DFT results

SrNiS3 (space group P63/mmc) / PBEsol / volume per atom: 19.2 Å^3/atom
Ti3NbCu2 (space group P4/mmm), (100)-plane biaxial strain: +1.2% / PBEsol / volume per atom: 14.9 Å^3/atom